First-principles data

Compound  Space group  Case  Theory  Remark  Result
CuAu-I ordered In0.5Ga0.5As  P-4m2  Ir_Ga center, overall spin moment 1 μB when the defect charge is +1, 2 μB when it is 0  r²SCAN  the spin is unsure; one charge would lose its carrier to a band; such barriers missed their lab check, and real ones can be far lower  classical capture barrier from the configuration-coordinate curves (electron capture at charge +1) 0.04 eV; Marcus capture barrier (electron capture at charge +1) 0.04 eV; Marcus capture barrier (hole capture at charge 0) 0.08 eV
Pt2Si  I4/mmm  randomly placed Si vacancies, concentration 18% on the silicon sublattice, 6.1 per 100 sites overall  PBEsol  even the perfect host changes shape in PBEsol, so it may not keep this structure  density 15.6 g/cm³; volume change from the perfect crystal with as many sites (uncertain by 0.5 points or more) -4.2 %
polar orthorhombic (Pca21) Hf0.5Zr0.5O2 with Ga on 3.12% of the cation sites and Ta on 3.12% of the cation sites  -  stress-free, one quasi-random Hf15Zr15GaTaO64 cell  r2SCAN+rVV10  -  mean Born effective charge of Ga 3.67 e; mean Born effective charge of Hf 5.25 e; mean Born effective charge of Zr 5.32 e; mean Born effective charge of Ta 6.27 e; mean Born effective charge of O -2.63 e
reaction Ta(CH3C(CH2)(CH3)N)(N(CH3)2)3* → Ta(N(CH3)2)3* + CH3C(CH2)(CH3)N* on Si-terminated TaSi2(10-12)  -  -  r2SCAN+rVV10//rev-vdW-DF2  the same calculation in rev-vdW-DF2 missed its lab check; the barrier may be far too high, as the path may not begin at the reactant's lowest pose  activation barrier from the adsorbed reactant 2.21 eV